First-principles data

* MnO (R-3m), -3% biaxial strain in the (0001) plane: PBE+U magnetic moment per atom 0.00 Bohr magnetons per atom
* cadmium metastannate (#155), (0001) biaxial strain, ε = +1.5%: GGA-PBEsol lattice strain perpendicular to the (0001) planes -1.436 %
* ordered Ga<sub>0.6</sub>Al<sub>0.4</sub>Sb (#160): GGA-PBE lowest q = 0 optical phonon frequency ν<sub>opt</sub> (minus sign if imaginary) 32.16 cm-1
* InGaS<sub>3</sub> (#194): GGA-PBE volume 21.8 A^3/atom